Crystal; Symmetry; Method; Heat of formation [eV atom⁻¹]
TlCr(PO₄)₂; R3̄, #148; r2SCAN+U; -2.05